Formula	System	Method	Remark	Lowest harmonic normal-mode frequency within the band [cm^-1]	Highest harmonic frequency in the band [cm^-1]
(101) surface of α-cristobalite SiO$_{2}$ with 4.9 Q³ silanols/nm²	band of the bend of CH bonded to two C and Hf (the 6th highest in wavenumber of 6 such; 3 modes per cell) at the reacting site after the step O-Hf(C5H5)(NMe2)2* → O-HfH(C5H5)(NMe2)* + MeN=CH2 (earlier: HfCp(NMe2)3 binds at O-H and loses NMe2 as HNMe2), 1.6 nm² cell	r2SCAN+rVV10	such values missed their lab check in r2SCAN+rVV10; the product may have lower forms	811	836